Q: What does r²SCAN+rVV10 give for Rb₂BaH₄ (I4̄2d, no. 122)?
A: The volume is 21 Å³/atom.

Q: What does DFT-PBE give for a (112)-oriented BaPtGe₃ surface (I4mm, no. 107)?
A: The surface energy is 0.7 J/m2.

Q: What does DFT-HSE06 give for SrBe₃O₄ (P6̄2c, no. 190)?
A: The calculated least direct gap is 5.75 eV.

Q: What does DFT-r2SCAN give for Ce₂PON (P3m1, no. 156)?
A: The formation energy is -2.3 eV/atom.

Q: What does PBEsol give for TiN: the TiN(001) surface with 1 Cl and 2 H added, and 1 N removed, structure 97ccf0?
A: The energy from the start is -0.32 eV.

Task: estimate the r²SCAN+rVV10 result for Nb₄Hg₂C₃ (P3̄m1, no. 164).
Answer: volume 14 Å³/atom

Q: What does DFT-r2SCAN give for full-Heusler Fe₂TiSb?
A: The formation energy is -0.1 eV/atom.

Task: estimate the r²SCAN+rVV10 result for CsZr₂TeS₃ (I4/mmm, no. 139).
Answer: density 4.59 g/cm³ and cohesive energy 5.10 eV/atom

Q: What does DFT-r2SCAN give for CeFeCoGe₂ (I4̄m2, no. 119)?
A: The net magnetic moment is 0.0 μB/atom.

Q: What does DFT-PBEsol give for F on Si(111) at +1% strain (remark: counted from the hydrogen-terminated face)?
A: The added surface stress is -0.358 N/m.

Q: What does DFT-r2SCAN give for a (213)-oriented AcPt₂Sn₂ surface (I4/mmm, no. 139)?
A: The surface energy is 0.9 J/m2.

Task: estimate the DFT-HSE06 result for WMoO₆ (P1̄, no. 2).
Answer: calculated band gap 2.9 eV

Q: What does DFT-PBE give for HO–Si–Si–NH2 dimers?
A: The strain and crowding energy is 0.06 eV per dimer and the ionisation energy is 3.94 eV.

Q: What does DFT-r2SCAN give for Cs₂KPd₂ (R3̄, no. 148)?
A: The formation energy is 0.1 eV/atom.

Q: What does DFT-r2SCAN give for BeAl₂S₄ (Fd3̄m, no. 227)?
A: The net magnetic moment is 0.0 μB/atom.

Q: What does DFT-HSE06 give for Li₂Be₃SiN₄ (P3̄m1, no. 164)?
A: The calculated band gap is 5.0 eV.